Sn_Si⁰ (site 2 of 2) in Mg4 N8 Si2 Sn1 Zr1 [P1] (32-atom cell, from the pure elements) was studied in PET-OMat-S (machine-learned potential), where its defect formation energy equals 3.67 eV. S_Pb⁰ in Cd1 Pb1 S1 Se1 [R3m] (28-atom cell, from the pure elements) was studied in TPSS (remark: doubtful: it includes the strain energy of another functional's geometry), where its defect formation energy equals 2.35 eV. Within LDA, V_Sn⁰ (site 1 of 2) in Sn₃N₄ (tin(IV) nitride) [P31c] (28-atom cell, N-rich) (remark: doubtful: it includes the strain energy of another functional's geometry) is found to have a defect formation energy of 9.25 eV. Within LAK, a neutral Zr vacancy in monoclinic ZrO2 [P21/c] (24-atom cell, O-rich) (remark: doubtful: it includes the strain energy of another functional's geometry) is found to have a defect formation energy of 5.76 eV. A neutral Si-on-Ge antisite in zinc-blende SiGe [F-43m] (32-atom cell, Ge-rich) was studied in WC (remark: doubtful: it includes the strain energy of another functional's geometry), where its defect formation energy equals -0.10 eV. V_Te⁰ (site 3 of 3) in Hf2 Se3 Te3 Zr1 [P3m1] (36-atom cell, from the pure elements) was studied in PET-OMAD-S (machine-learned potential) (remark: doubtful: it includes the strain energy of another functional's geometry), where its defect formation energy equals 2.86 eV. Within SCAN, Y_Ru⁰ in Ru2 Si2 Y1 [I4/mmm] (25-atom cell, from the pure elements) (remark: doubtful: it includes the strain energy of another functional's geometry) is found to have a defect formation energy of 3.30 eV. Within PBEsol, Cuᵢ⁰ in In2 N5 Sc2 Y1 [R3̄m] (30-atom cell, from the pure elements) is found to have a defect formation energy of 4.43 eV. A neutral Si vacancy in SiC [Imm2] (under -3% of biaxial strain in the (110) plane, 32-atom cell, C-rich) was studied in PBEsol, where its defect formation energy equals 7.56 eV. V_Mo⁰ in Mo1 S4 W1 [R3m] (24-atom cell, from the pure elements) was studied in PBE+D3(BJ), where its defect formation energy equals 6.92 eV. Within vdW-DF-C09, a neutral O vacancy (site 4 of 4) in HfZrO4 [Pc] (24-atom cell, from the pure elements) (remark: doubtful: it includes the strain energy of another functional's geometry) is found to have a defect formation energy of 6.50 eV. Within PBEsol, V_Si⁰ in Ge7 Si1 [R3] (32-atom cell, Si-rich) (remark: doubtful: it includes the strain energy of another functional's geometry) is found to have a defect formation energy of 0.47 eV. Within PET-OMAD-S (machine-learned potential), a neutral Ag vacancy (site 4 of 4) in AgAl [Pm] (32-atom cell, Ag-rich) is found to have a defect formation energy of 0.66 eV. Within rev-vdW-DF2, Cuᵢ⁰ in Mo1 Te4 W1 [P6̄m2] (24-atom cell, from the pure elements) is found to have a defect formation energy of 1.45 eV. Within PET-OMAD-S (machine-learned potential), Hᵢ⁰ in Hg3 Se1 Te2 [P3m1] (24-atom cell, from the pure elements) is found to have a defect formation energy of 0.37 eV. Cᵢ⁰ in C1 Ge7 [P4̄3m] (32-atom cell, C-rich) was studied in PBE, where its defect formation energy equals 2.21 eV. Within r²SCAN, Gaᵢ⁰ in chalcopyrite copper gallium disulfide (32-atom cell, from the pure elements) is found to have a defect formation energy of 3.99 eV. V_O⁰ (next to 3 Be and 1 Mg) in Be1 Mg1 O2 [P3m1] (36-atom cell, from the pure elements) was studied in PBE, where its defect formation energy equals 6.20 eV. Within MACE-MPA-0 (machine-learned potential), Ge_Si⁰ in Ge3 Si1 [P3m1] (36-atom cell, Ge-rich) is found to have a defect formation energy of -0.02 eV. V_Al⁰ in Al1 Ga1 P1 Sb1 [R3m] (under -2.25% of biaxial strain in the (0001) plane (on the ordered crystal's own axes), 28-atom cell, from the pure elements) was studied in PBEsol, where its defect formation energy equals 0.85 eV. A neutral P vacancy (next to 1 Ga and 3 In) in In3GaP4 [Amm2] (32-atom cell, from the pure elements) was studied in r2SCAN+D4+SOC (remark: doubtful: it includes the strain energy of another functional's geometry), where its defect formation energy equals 2.89 eV. Within LAK, a neutral Si-on-Ge antisite in Mg2GeSiN4 [Pc] (32-atom cell, from the pure elements) (remark: doubtful: it includes the strain energy of another functional's geometry) is found to have a defect formation energy of -2.25 eV. V_Zr⁰ in C14 ZrOs₂ (36-atom cell, Os-rich) was studied in r²SCAN (remark: doubtful: it includes the strain energy of another functional's geometry), where its defect formation energy equals 2.76 eV. V_S⁰ (site 5 of 7) in S7 Se1 W4 [Cm] (24-atom cell, from the pure elements) was studied in r2SCAN+rVV10 (remark: doubtful: it includes the strain energy of another functional's geometry), where its defect formation energy equals 3.50 eV. Oᵢ⁰ in C3 N1 Zr4 [R3̄m] (32-atom cell, from the pure elements) was studied in LDA (remark: doubtful: it includes the strain energy of another functional's geometry), where its defect formation energy equals -0.26 eV. Cuᵢ⁰ in low cristobalite (silicon dioxide) (24-atom cell, O-rich) was studied in revPBE (remark: doubtful: it includes the strain energy of another functional's geometry), where its defect formation energy equals 4.02 eV. A neutral Cd interstitial in zinc-blende CdS [F-43m] (32-atom cell, Cd-rich) was studied in PBE, where its defect formation energy equals 2.50 eV. V_Se⁰ (site 1 of 4) in Mo1 S1 Se1 [P3m1] (36-atom cell, from the pure elements) was studied in PBE+D3(BJ), where its defect formation energy equals 2.83 eV. A neutral Se vacancy (next to 3 Pt) in ZrPtS2Se2 [P3m1] (24-atom cell, from the pure elements) was studied in LDA (remark: doubtful: it includes the strain energy of another functional's geometry), where its defect formation energy equals 2.37 eV. Within r²SCAN, V_S⁰ in Cu1 Ga1 S1 Se1 [Cc] (under +0.75% of biaxial strain in the (001) plane ({001} on the underlying tetragonal axes), 32-atom cell, from the pure elements) is found to have a defect formation energy of 3.00 eV. Sn_Ge⁰ (site 1 of 7) in Ge7 Sn1 [Pmm2] (32-atom cell, Sn-rich) was studied in LDA (remark: doubtful: it includes the strain energy of another functional's geometry), where its defect formation energy equals -0.02 eV. A neutral Mo vacancy (site 4 of 4) in Mo4S6TeSe [Cm] (24-atom cell, from the pure elements) was studied in r2SCAN+rVV10 (remark: doubtful: it includes the strain energy of another functional's geometry), where its defect formation energy equals 5.01 eV.